DFT results

ωB97M-V//r²SCAN+rVV10 predicts that NF3 on clean β-Ga2O3(010) (molecular adsorption, coverage 0.73 nm⁻²) (remark: not checked against measurements; the surface is metastable, as it has a lower form; at best metastable, as a reacted form is lower in r2SCAN+rVV10) has an energy of adsorption, negative when adsorption is favorable of -0.48 eV.
TASK predicts that an O vacancy with 2 N replacing 2 neighboring O near the a-SiO2/a-InGaZnO4 interface (model 2) (1.3 Å into the a-InGaZnO4 from interface 2) (remark: one site in one model; shallow levels aren't counted; a nearby site is lower; a lower state of another sort isn't counted; the defect moves or rebonds away from this site; includes a wider rearrangement of the stack) has an equilibrium trap charge state with EF at Ev of a-InGaZnO4 of 4 e and a stable charge q with the Fermi energy at the amorphous InGaZnO4 conduction-band edge of 0.00 e.
r²SCAN on r²SCAN+rVV10 geometries gives one N2 molecule in amorphous silicon oxycarbide with 9% C and no H (modelled as Si42C10O64) (at one cell's lowest site, centred 3.22 Å from the nearest atom of the undisturbed glass, closest contact N to O 3.04 Å) (remark: not checked against measurements; the glass is a bond-switching model; for the intact gas, which may also react with the glass) an insertion energy (from the gas phase, negative when bound) of -0.09 eV.
LAK + defect scattering theory gives interstitial B in NiSi (Pnma) (remark: not checked against measurements) a Δρ0,avg/c in the dilute limit of 12.1 μΩ cm per at.%.
r²SCAN+rVV10 predicts that the reaction Al-N + HBr → Al-Br + H-N of one molecule with one Al-N bond in amorphous AlN (lowest found in a search over such bonds) (remark: this method missed its lab check on reaction energies; a learned potential made the glass; the search is unsure in glasses with a metal; the attacked bond doesn't fully break) has an energy of reaction from the separated gas molecule and glass, negative when energetically favored of -0.79 eV.
PBEsol on rescaled RPBE geometries gives interstitial F in Ni (Fm-3m) (ferromagnetic, under 1 bar of F2, if no compound forms) (remark: not checked against measurements) a base-10 logarithm of the solid solubility of fluorine at 100 °C in atoms per matrix atom of -29.8, a base-10 logarithm of the solid solubility of fluorine at 400 °C in atoms per matrix atom of -18.5 and a base-10 logarithm of the solid solubility of fluorine at 800 °C in atoms per matrix atom of -13.1.
r²SCAN+rVV10 gives Sn-doped t-ZrO2 (P42/nmc, 6.25% Sn on cation sites) (zero stress, one Zr30Sn2O64 special quasirandom structure (SQS)) (remark: not checked against measurements) a mean high-frequency relative permittivity of 5.06.
r²SCAN with HSE06 band edges predicts that Fe at an interstitial site in 4H-silicon carbide (P6_3mc, #186) (remark: a lower state may be missing) has a most positive stable charge state of 2 e and a lowest stable charge state of -2 e.
transition-state theory on r²SCAN+rVV10 predicts that the etch step Cl2(g) → 2 Cl (together on the site's own Si), with the surface's Ge-Si (the named bond) and Si-Cl parted (the first reaction of Cl2 near the Si-Ge back bond of (*Ge)(*Si)SiCl2; once the site has reacted with 1 Cl2) on 2×1-reconstructed Si0.5Ge0.5(100) surface, one Cl per dimer atom (cell area 1.22 nm²) (remark: this method missed its lab check on barriers; a higher saddle may lie on the way; another bond may react more easily; includes the strain of a crowded layer; one random arrangement of the alloy) has a log10 of the pseudo-first-order rate constant in s⁻¹ per free site, from the gas at 1 Torr and 25 °C of -7.3, a log10 of the pseudo-first-order rate constant in s⁻¹ per free site, from the gas at 1 Torr and 250 °C of -3.1, a log10 of the pseudo-first-order rate constant in s⁻¹ per free site, from the gas at 1 Torr and 600 °C of -0.7, a log10 of the surface reaction rate constant in s⁻¹ at 25 °C, from the adsorbed state of -0.8 and a log10 of the surface reaction rate constant in s⁻¹ at 250 °C, from the adsorbed state of 4.5.
RPBE on rescaled r²SCAN geometries gives B trapped at a vacancy of Al in cubic cobalt aluminide (Pm-3m, #221) (B with 8 Co and 6 Al neighbors) (remark: not checked against measurements; run without spin, though r2SCAN would give the crystal moments) a ZPE-uncorrected E_bind(B_i–vacancy) with attraction taken as positive of 3.77 eV and a B–vacancy binding energy (relative to interstitial B, positive for attraction, with r2SCAN ZPE correction) of 3.87 eV.
rev-vdW-DF2 gives 2-atom gold cluster on an unsupported MoS2 monolayer with one out of 16 upper-layer S atoms missing (unreacted with the surface) (remark: the same calculation in r2SCAN+rVV10 missed its lab check; only one of the forms has an atom in the vacancy) an energy of the heaped or upright form less the flat-lying form of -1.94 eV.
DFT-HSE06 predicts that Se on Si's site in diamond cubic Si (Fd-3m) (charge +1, spin 1/2, about Td symmetry, nucleus: Si with 4 Si at 2.36 Å, 5.92 Å from the atom with the most spin, mean of 24 alike) has a Voronoi spin population of the atom of 0.001 electrons.
r²SCAN+rVV10 predicts that octafluorocyclobutane adsorbed on bare α-Al2O3(0001) (molecular adsorption, coverage 0.73 nm⁻²) has a net atoms-in-molecules (Bader) charge on the adsorbate of -0.04 e and a change in vacuum level on adsorption of -0.41 eV.
RPBE on rescaled r²SCAN geometries gives a free-standing 0.8 nm diameter [110] nanowire of tetragonal copper dialuminide (I4/mcm, #140) (30 atoms per unit cell, composition Al20Cu10) a density of states at the Fermi level of 0.563 states/(eV atom).
detailed balance with unit sticking on optB88-vdW//rev-vdW-DF2 predicts that CH3CHO adsorbed on the W (110) facet (remark: the same calculation in rev-vdW-DF2 missed its lab check on binding energies) has a log10 k_des (s⁻¹) at 200 °C of -4.6, a log10 k_des (s⁻¹) at 300 °C of -0.7 and a log10 k_des (s⁻¹) at 400 °C of 2.0.
HSE06 on r²SCAN geometries gives an H atom (neighbours Zn at 1.71 Å (which has 4 O), Ga at 1.75 Å (4 O); nearest O at 2.55 and 2.65 Å) at an O vacancy holding two H (charge 0; as two H on metals; the missing O was bonded to 2 Ga and 1 Zn; nearest metals Ga at 1.9 Å, Zn at 2.1 Å, Ga at 2.5 Å, Ga at 3.1 Å and Zn at 3.4 Å) in InGaZnO4 in the amorphous state (remark: such values missed their lab check, which had only other elements; a learned potential made the glass) a ²H QCC (C_Q) of 0.082 MHz and an asymmetry parameter η of the electric field gradient tensor of 0.01.